First-principles data

amorphous InGaZnO4 cooled from the melt at 270 K/ps, O atom (neighbours Zn at 1.98 Å (which has 4 O), Zn at 1.99 Å (5 O), In at 2.04 Å (4 O), Zn at 2.18 Å (4 O); 3.21 Å from the defect) at an O vacancy (charge +2; the missing O was bonded to 2 In and 1 Ga; nearest metals Ga at 1.9 Å, In at 2.4 Å, In at 2.6 Å, Ga at 3.5 Å and Ga at 3.5 Å), broadened by 1 eV, energy scale aligned to the experimental peak of ZnO by LAK with a full core hole on r²SCAN geometries (remark: not checked against measurements; a learned potential made the glass) -> peak cross-section of the O K-edge absorption (1st of 5 peaks) 0.34 Mb, peak cross-section of the O K-edge absorption (2nd of 5 peaks) 0.97 Mb, peak cross-section of the O K-edge absorption (3rd of 5 peaks) 0.71 Mb, peak cross-section of the O K-edge absorption (4th of 5 peaks) 0.50 Mb, peak cross-section of the O K-edge absorption (5th of 5 peaks) 0.42 Mb